ZrHfS₄ (P2/m), isolated sheet, 2-layer slab / PBE+D3(BJ) / EA 5.3 eV
TiSi₄C₅ (R3m), B_{C} (site 2 of 5), 1 of 20 replaced / GGA-PBE / lattice parameter a 3.148 angstrom / lattice parameter c 39.01 angstrom / average distance from the dopant site to its 4 nearest neighbors 1.986 angstrom / per-atom volume change ΔV/V0 1.130 %
SnSiO₄ (Cmmm), Liᵢ⁰, pure-element reservoirs, 24-atom supercell / PBE+D3 (remark: doubtful: it includes the strain energy of another functional's geometry) / defect formation energy 0.5 eV
MoNbN₂ (P-6m2), Mo_{Nb}⁰, pure-element reservoirs, 36-atom supercell / PET-OMat-S (machine-learned potential) / defect formation energy 1.4 eV
ZrSSe (P3m1), isolated sheet, 2-layer slab / rSCAN / theoretical Eg 0.9 eV; vs observed: ZrSSe (P-3m1): band gap 1.46 eV (single crystal, n-type, approximate)
Cs₂GeCS (11-20) (P-6m2), t_film = 5.4 Å / GGA-PBEsol (remark: doubtful: the cells may differ in a second way, such as a distortion that only some of them made, so their differences needn't come from the stated change) / γ_surf -0.4 J/m^2
GeSiO₄ (100) (P2₁), t_film = 13.2 Å / optB86b-vdW (remark: doubtful: it includes the strain energy of another functional's geometry) / γ_surf 1.4 J/m^2
BiSc₃O₄S₂ (Amm2) / GGA-PBEsol / formation energy per atom -2.5 eV/atom